RPBE//rev-vdW-DF2 run on reaction Ru(cod)(CO)3* → Ru(cod)(CO)2* + CO* on Ru(0001) precovered with 7.5 NH per nm², 1.59 nm² cell, cod: 1,5-cyclooctadiene (remark: the layer has a lower arrangement that the search missed) finished: energy of the transition state relative to the gas-phase reactant = 0.15 eV